First-principles data

| Formula | Symmetry | Case | Functional | Remark | Substitution energy [eV] |
|---|---|---|---|---|---|
| tetragonal Hf2ZrCN2 | I4/mmm | Mo_Zr, site fraction 1/5 | r2SCAN+SOC | doubtful: it includes the strain energy of another functional's geometry | 2.45 |
| Ti2VPt | Fm-3m | Zn substituting for Pt, 1 in 8 | r2SCAN meta-GGA | - | 1.86 |
| orthorhombic Au2PbP2 | Cmcm | Cd_Au (2-fold site), site fraction 1/12 | PET-OMat-S (machine-learned potential) | - | 0.64 |
| tetragonal MgMnTe2 | P-4m2 | Ga_Mg, site fraction 1/8 | GGA-PBE | - | 1.57 |
| rhombohedral ordered MgGe0.5Si0.5O3 | R3 | Ga_Si, site fraction 1/4 | r2SCAN meta-GGA | doubtful | 5.14 |
| Zr2SSe2Te | P3m1 | Ta substituting for Zr (6-fold site), 1 in 8 | GGA-PBE | doubtful: it includes the strain energy of another functional's geometry | 1.62 |
| hexagonal RbSn2AsBr2 | P-6m2 | Se_Br, site fraction 1/8 | r2SCAN meta-GGA | doubtful | 0.89 |
| Si6CGe5 | Cm | Ga substituting for Si (site 3 of 6), 1 in 18 | DFT-LDA | - | 0.13 |
| cubic ScTaMo4 | F-43m | Hf_Sc, site fraction 1/4 | rVV10 | doubtful: it includes the strain energy of another functional's geometry | -0.42 |
| monoclinic Sc3InGa2N6 | Cm | Si_In, site fraction 1/4 | GGA-PBEsol | - | -1.06 |
| rhombohedral zinc sulfide | R3m | Cl_S (site 1 of 3), site fraction 1/12 | PBEsol+D3 | - | 2.30 |
| Mg2CdZnO4 | Pmm2 | B substituting for Zn, 1 in 4 | PBEsol+D3(BJ) | doubtful: it includes the strain energy of another functional's geometry | 1.05 |
| CSi3 | R3m | Sb substituting for C, 1 in 7 | PET-OMAD-S (machine-learned potential) | - | 0.25 |
| fluorite-type Al2Cu | Fm-3m | Zn_Cu, site fraction 1/8 | GGA-PBEsol | - | 0.66 |
| ferroelectric sodium nitrite | - | C_N, site fraction 1/8 | GGA-PBEsol | - | -0.76 |
| SnGe3 | P63mc | In substituting for Ge (next to 3 Ge and 1 Sn), 1 in 24 | r2SCAN meta-GGA | - | 0.14 |
| orthorhombic HfZrN | Pmn21 | Nb_Zr, site fraction 1/8 | PET-MAD-S 1.6 (machine-learned potential) | - | 0.59 |
| hexagonal TiMoSe2Te2 | P-6m2 | As_Se, ε_biaxial = -0.8%, strain plane (0001) in the ordered-cell basis, doping level 1/8 | PET-MAD-S 1.6 (machine-learned potential) | doubtful: it includes the strain energy of another functional's geometry | 1.03 |
| trigonal Ga5AlAs6 | P3m1 | Hg_Ga (site 5 of 5), site fraction 1/15 | r2SCAN+rVV10 | doubtful: it includes the strain energy of another functional's geometry | 1.77 |
| rhombohedral GeSi5C5Sn | R3 | B_Si (site 2 of 3), site fraction 1/10 | r2SCAN meta-GGA | - | 1.64 |
| rhombohedral CoNiSi4 | R-3m | Pt_Ni, site fraction 1/4 | PET-OMat-S (machine-learned potential) | - | -0.04 |
| monoclinic yttrium niobate | P2/c | H_O (4-fold site), site fraction 1/16 | GGA-PBE | - | 5.11 |
| tetragonal RuNiAl2 | P4/mmm | Cu_Ru, site fraction 1/8 | MACE-MPA-0 (machine-learned potential) | - | 0.99 |
| monoclinic Ga7P6As | Cm | Ge_Ga (site 2 of 4), site fraction 1/14 | SCAN | doubtful: it includes the strain energy of another functional's geometry | 1.81 |